ThTe4 (P4/mcc) / rev-vdW-DF2 / net magnetic moment μ: 0.00 μ_B/atom
CaMgAg2 (P4/mmm, no. 123) / r²SCAN / net magnetic moment μ: 0.00 μ_B/atom
TlF (P213) / optB86b-vdW / net magnetic moment μ: 0.00 μ_B/atom
LiCo3MoO5 (C2/c, no. 15) / r2SCAN+U / net magnetic moment μ: 0.00 μ_B/atom